Calculations on the ZnIn₂SnSb₄(112) surface (No. 121) with r²SCAN+rVV10 (remark: may be polar) yield a surface energy σ of 0.70 J/m². Calculations on the (110) surface of VO[BO2F(OH)] (P-1) with r²SCAN+U+rVV10 (remark: perhaps lowered by a distortion) yield a surface energy σ of 0.29 J/m². With r²SCAN, we obtain for the (331) surface of Mg2PtGa (F-43m) a surface energy σ of 0.70 J/m². Calculations on the Ba₃GaO(110) surface (No. 221) with r²SCAN yield a surface energy σ of 0.43 J/m². Calculations on the (111) surface of Pt7Te (Fm-3m) with r²SCAN+rVV10 yield a surface energy σ of 1.21 J/m². With r²SCAN, we obtain for the BaCuSi(201) surface (No. 198) a surface energy σ of 0.70 J/m². Calculations on the CrB-type scandium monosilicide(111) surface with r²SCAN yield a surface energy σ of 1.29 J/m². With r²SCAN, we obtain for the Ag₂BeSiSe₄(103) surface (No. 82) a surface energy σ of 0.45 J/m². Calculations on the (001) surface of TiCoZn2 (I4/mmm) with r²SCAN (remark: perhaps lowered by a distortion) yield a surface energy σ of 1.72 J/m². With r²SCAN, we obtain for the Zn₈Ga₄TaSb₃N₁₆(13̄0) surface (No. 1) a surface energy σ of 1.40 J/m². With r²SCAN+rVV10, we obtain for the KSiIO₆(0001) surface (No. 149) (remark: may be polar) a surface energy σ of 1.36 J/m². Calculations on the RbDy₂CuS₄(130) surface (No. 63) (alternative slab cut) with r²SCAN+rVV10 yield a surface energy σ of 0.76 J/m². Calculations on the Nb₃N(121) surface (No. 62) with r²SCAN yield a surface energy σ of 2.64 J/m². Calculations on the Fe₄SiAs₂(110) surface (No. 140) with r²SCAN yield a surface energy σ of 0.70 J/m². With r²SCAN+rVV10, we obtain for the Na₅Mg₁₀In₄GaTe₂₀(121) surface (No. 82) a surface energy σ of 0.44 J/m². With r²SCAN, we obtain for the 3C-germanium carbide(311) surface (remark: may be polar) a surface energy σ of 2.66 J/m². With r²SCAN, we obtain for the columbite-type stannic oxide(110) surface a surface energy σ of 1.50 J/m². Calculations on the LiMg₄RhF₁₂(100) surface (No. 109) with r²SCAN yield a surface energy σ of 0.67 J/m². Calculations on the (100) surface of Na2CS3 (C2/c) with r²SCAN+rVV10 yield a surface energy σ of 0.26 J/m². Calculations on the ordered Sn₀.₁Ge₀.₄Si₀.₅(231) surface (No. 82) with r²SCAN (remark: may be polar) yield a surface energy σ of 1.30 J/m². Calculations on a (130) slab of Cs₂C₂O₄ (caesium oxalate) (No. 14) with r²SCAN+rVV10 yield a surface energy σ of 0.33 J/m². With r²SCAN+rVV10, we obtain for the (100) surface of LiMg2CdAlS5 (Cc) (remark: may be polar) a surface energy σ of 0.74 J/m². Calculations on the KNbSe₂(130) surface (No. 8) with r²SCAN+rVV10 (remark: may be polar) yield a surface energy σ of 0.63 J/m². Calculations on the (101) surface of Nd2NiSn (Cmcm) (no spin) with GGA-PBEsol yield a surface energy σ of 0.95 J/m².